Simulation summary

Q: What does r2SCAN+rVV10 give for Pa2O2SeS2 [R-3m]?
A: The energy of formation is -2.58 eV/atom.

Q: What does r2SCAN give for TiRh4Ir [Cmmm]?
A: The energy of formation is -0.47 eV/atom.

Q: What does r2SCAN give for Nb6Ru5Cu [Immm]?
A: The energy of formation is -0.17 eV/atom.

Q: What does r2SCAN+rVV10 give for CH4S [C2/c]?
A: The energy of formation is -0.14 eV/atom.

Task: estimate the r2SCAN result for Y5Sc2 [C2/c].
Answer: energy of formation 0.03 eV/atom

Task: estimate the r2SCAN result for Sr2Mg4GaSn3 [P-4m2].
Answer: energy of formation -0.46 eV/atom

Task: estimate the r2SCAN result for PdVO4 [I41md].
Answer: energy of formation -1.57 eV/atom

Task: estimate the r2SCAN result for CaRh2PdC [P4/mmm].
Answer: energy of formation -0.31 eV/atom

Task: estimate the r2SCAN+rVV10 result for Cs3Li2Br3Cl2 [I4/mmm].
Answer: energy of formation -2.05 eV/atom

Q: What does r2SCAN+rVV10 give for La2In3NpTe6 [C2/m]?
A: The energy of formation is -1.11 eV/atom.

Q: What does r2SCAN+rVV10 give for SiTe2 [Ibam]?
A: The energy of formation is -0.05 eV/atom.

Q: What does r2SCAN give for CaScGe2 [Amm2]?
A: The energy of formation is -0.72 eV/atom.

Q: What does r2SCAN+U give for RbFeCl3 [C2/c]?
A: The energy of formation is -1.67 eV/atom.

Task: estimate the r2SCAN result for La3Mg2Co [Cmmm].
Answer: energy of formation -0.01 eV/atom

Q: What does r2SCAN give for Li3Pd3Al2 [R3m]?
A: The energy of formation is -0.67 eV/atom.

Task: estimate the r2SCAN+U result for KTl2NpF8 [I-4m2].
Answer: energy of formation -2.96 eV/atom

Q: What does r2SCAN+U give for KBa2V2F11 [C2/m]?
A: The energy of formation is -3.59 eV/atom.

Task: estimate the r2SCAN result for NaLiMgGe [F-43m].
Answer: energy of formation -0.26 eV/atom

Q: What does r2SCAN give for La2PdAg [Amm2]?
A: The energy of formation is -0.53 eV/atom.

Task: estimate the r2SCAN+rVV10 result for ordered BaTe0.8Se0.2 [Immm].
Answer: energy of formation -2.16 eV/atom

Task: estimate the r2SCAN result for Ba8Sr6Pt [R-3].
Answer: energy of formation -0.16 eV/atom

Task: estimate the r2SCAN+U result for PbCoF4 [I4_1/a].
Answer: energy of formation -2.42 eV/atom

Q: What does r2SCAN give for Co3MnSe4 [P-43m]?
A: The energy of formation is -0.40 eV/atom.

Task: estimate the r2SCAN result for Ti3P-type La3Ge.
Answer: energy of formation -0.57 eV/atom